Calculated properties

Crystal & Space group & Method & Remark & Mixing enthalpy with respect to F$\bar{4}$3m SiC and F$\bar{4}$3m SiGe [meV/atom] \\
\hline
Si$_2$GeC & P$\bar{4}$m2 & r2SCAN meta-GGA & doubtful: it includes the strain energy of another functional's geometry & 458.3 \\